triclinic Ca4Cu (space group #2), Ag dopant on a Cu site (Ag_{Cu}), substitution level 1/6 by r2SCAN → lattice constant a 6.462 Å, lattice constant b 7.415 Å, lattice constant c 8.582 Å, mean distance from the doped site to its nearest neighbour 2.684 Å, change in volume per atom 0.828 %
MgCr4S8 (space group R-3m), Fe substituting for Cr (site 2 of 2), 1 in 8 by HSE06 → density of states within about 0.4 eV of the Fermi level 0.223 states/eV per atom, spin polarisation near the Fermi level 76.51 %, net spin moment of the cell 20 μB, largest spin moment on one atom 2.983 μB
tetragonal Al3Cu2Ru (space group #123) by HSE06 → density of states within about 0.2 eV of the Fermi level 0.143 states/eV per atom
In2Ga5Sb7 (space group R3m) by r2SCAN → calculated gap between filled and empty levels 0.000 eV
orthorhombic CdHg4Se3Te2(100) surface (space group #44), 6.7 Å thick film by HSE06 → electron affinity 4.3 eV
monoclinic NbNiO4(100) surface (space group #12), 11.4 Å thick film by PBEsol → net moment 0.1 μB/atom
tetragonal CaLa2Pd3 (space group #123) by r2SCAN+D3(BJ)-ATM → density of states within about 0.4 eV of the Fermi level 0.588 states/eV per atom
orthorhombic MgRhY(001) surface (space group #62), 12.7 Å thick film by PBEsol → density of states within about 0.2 eV of the Fermi level 0.521 states/eV per atom
hexagonal CdK4MgSn2(11-20) surface (space group #187), 5.2 Å thick film by r2SCAN+rVV10 (remark: doubtful: it includes the strain energy of another functional's geometry) → surface energy 0.3 J/m2
orthorhombic Fe2GeO5 (space group #63) by r2SCAN → lattice constant a 3.722 Å, lattice constant b 9.854 Å, lattice constant c 9.705 Å, density 4.933 g/cm³, mean distance to the nearest neighbour 1.888 Å, shortest distance between two atoms 1.828 Å
monoclinic Fe2Pd5Pt2(010) surface (space group #12), 7.6 Å thick film by HISS → calculated band gap 0.0 eV
monoclinic FeO6RuSr2 (space group #12) by GAM (remark: doubtful: the moment doesn't fit the electron count, so bands are partly filled on this k-mesh) → largest spin moment on one atom 3.927 μB